Simulation summary

DFT-r2SCAN gives Ta4CuTe4Se4 (F-43m) a Fermi-level density of states of 0.62 per eV per atom.
r2SCAN+rVV10 predicts that CaLiNaI4 (Imma) has an energy above the convex hull of 14 meV/atom, a cohesion energy of 3.13 eV per atom, a D_calc of 3.78 g/cm^3 and a formation energy with SOC of -1.572 eV per atom.
DFT-HSE06 gives C6H6CuN2O4 (C2/c) a maximum absolute site-projected moment within Cu spheres of 0.76 μB.
DFT-r2SCAN gives ZrMg2Sc4 (Cmmm) a CIELAB lightness L* of 81, an a* (CIELAB colour) of 3, a CIELAB b* (+ yellow, − blue) of 3 and a chroma C* of 4.